Computed values

rhombohedral ordered Ga$_{0.5}$Al$_{0.5}$O (R-3m, rhombohedral) by HSE06 hybrid DFT → theoretical band gap 0.00 eV
trigonal AlZrTe$_{3}$Cl (P-3m1, trigonal) by r²SCAN+D4 → shear modulus 12 GPa, Young's modulus 29 GPa
Cu4Ga3AlTe8 (C2), interstitial H by r²SCAN+rVV10, against HSE06's band edges → defect's deepest level, from the nearer band edge 0.49 eV, defect's donor level, below the conduction-band bottom 0.98 eV, defect's acceptor level, above the valence-band top 0.49 eV, formation energy of interstitial H⁺ at the valence-band top 1.51 eV
Ta7Rh21Pt12 (P-6m2) by GGA-PBEsol → density 16.53 g/cm³, energy above competing phases 59 meV/atom, states at Fermi level 0.76 per eV per atom